r2SCAN ΔSCF on r2SCAN+rVV10 geometries run on clean Ru(0001) surface, surface Ru atom (bonded to 9 Ru, and to C of the adsorbate; level with the adsorbate-free surface's top heavy atom; one of 2 alike) beside intact adsorbed hexafluorobutadiene, surface concentration Γ = 0.99 nm⁻² (remark: its lab check passed, but had no case like this) finished: Ru 3d5/2 core-level binding energy relative to E_F (calibrated against one experimental peak) = 279.64 eV, Ru 3d5/2 binding energy shift relative to the substrate peak = -0.35 eV, Ru 3d5/2 CLS in the initial-state approximation, relative to the substrate peak = -0.34 eV, relaxation contribution to the Ru 3d5/2 chemical shift with respect to the substrate peak = -0.01 eV
r2SCAN ΔSCF on r2SCAN+rVV10 geometries run on bare RuAl(110) surface, surface Ru atom (bonded to H, 6 Al and 4 Ru, and to C of the adsorbate; 0.1 Å above the adsorbate-free surface's top heavy atom) beside reacted SiMe3Cl (split into C2H6Si (on Ru), CH3 (on Ru) and Cl (on Al and Ru)), surface concentration Γ = 1.00 nm⁻² (remark: its lab check passed, but had no case like this; its calibration, in a metal, may not carry over; other products may be lower) finished: Ru 3d5/2 core-level binding energy relative to E_F (calibrated against one experimental peak) = 278.79 eV